monoclinic Au2Ba4PSb in P2/m (using the Ba4Au2AsP cell parameters) was studied in r²SCAN, where its bulk modulus B0 equals 31 GPa.

Within SevenNet-l3i5 (machine-learned potential), rhombohedral Ga3Mg2Ni in R-3m is found to have a bulk modulus B0 of 82 GPa.

tetragonal Al3Cr4Nb in P4/mmm was studied in r²SCAN, where its bulk modulus B0 equals 133 GPa.

Within r²SCAN, hexagonal Laves phase Mn2Co3Ge in P63/mmc is found to have a bulk modulus B0 of 145 GPa.

cubic AlPd3 in Pm-3m was studied in EAM (force field), where its bulk modulus B0 equals 153 GPa.

MgHgCdS3 in P3m1 was studied in PET-MAD-S 1.6+D3(BJ) (machine-learned potential), where its bulk modulus B0 equals 59 GPa.

hexagonal GeHfNi in P-62m was studied in PET-OMat-S (machine-learned potential), where its bulk modulus B0 equals 154 GPa.

Within GAM, tetragonal MoNb3Ru2 in P4/mmm is found to have a bulk modulus B0 of 223 GPa.

tetragonal Ac2MgO4 in I4/mmm was studied in SevenNet-0 (machine-learned potential), where its bulk modulus B0 equals 125 GPa.

Within LDA, hexagonal GeSSe in P63mc is found to have a bulk modulus B0 of 42 GPa.

Within GFN1-xTB (tight binding), Pb3CdSe4 in R-3m is found to have a bulk modulus B0 of 73 GPa.

tetragonal CoNi3 in P4/nmm was studied in GGA-PBEsol, where its bulk modulus B0 equals 235 GPa.

Within GGA-PBEsol, SrPd2ZnAl in I-4m2 is found to have a bulk modulus B0 of 81 GPa.

Ge2MgSSe2 in P-3m1 was studied in r²SCAN, where its bulk modulus B0 equals 66 GPa.

cubic AlYZn2 in Fm-3m was studied in GGA-PBEsol, where its bulk modulus B0 equals 80 GPa.

hexagonal Co3FeSc2 in P63/mmc was studied in GGA-PBEsol, where its bulk modulus B0 equals 145 GPa.

Within SevenNet-l3i5 (machine-learned potential), rhombohedral GeO3Zn in R32 is found to have a bulk modulus B0 of 180 GPa.

Mg6Ni2Ag in P-3m1 was studied in r²SCAN, where its bulk modulus B0 equals 64 GPa.

Within GGA-PBEsol, orthorhombic I4K3Rb in Cmmm is found to have a bulk modulus B0 of 12 GPa.

Within PET-OMat-S (machine-learned potential), orthorhombic Mn2SnW3 in Cmmm is found to have a bulk modulus B0 of 170 GPa.

orthorhombic CdH2 in Pbcn was studied in GGA-PBEsol, where its bulk modulus B0 equals 58 GPa.

orthorhombic ClOSc in Pmmn was studied in r2SCAN+D3(BJ), where its bulk modulus B0 equals 41 GPa.

Within CAM-B3LYP+SOC, SrCaCr2O8 in I-4m2 is found to have a bulk modulus B0 of 70 GPa.

orthorhombic AgFePd3 in Cmcm was studied in MACE-MPA-0 (machine-learned potential), where its bulk modulus B0 equals 149 GPa.

trigonal BiCl6KMn in P312 was studied in GGA-PBEsol, where its bulk modulus B0 equals 16 GPa.

Within SevenNet-l3i5 (machine-learned potential), trigonal AlIn5P4Sb2 in P3m1 is found to have a bulk modulus B0 of 50 GPa.

rhombohedral Al3GaSc2 in R-3m was studied in HSE03, where its bulk modulus B0 equals 92 GPa.

Within GGA-PBEsol, Zr2SiC in P63/mmc is found to have a bulk modulus B0 of 162 GPa.

orthorhombic Ga2LaZn4 in Cmmm was studied in HSE, where its bulk modulus B0 equals 73 GPa.

monoclinic Al5CuNi2 in P2 was studied in SevenNet-l3i5 (machine-learned potential), where its bulk modulus B0 equals 136 GPa.

Pb2HgSe2Te in Cm was studied in PET-MAD-S 1.6 (machine-learned potential), where its bulk modulus B0 equals 21 GPa.

tetragonal AsLa4S7 in P-4m2 was studied in r²SCAN, where its bulk modulus B0 equals 83 GPa.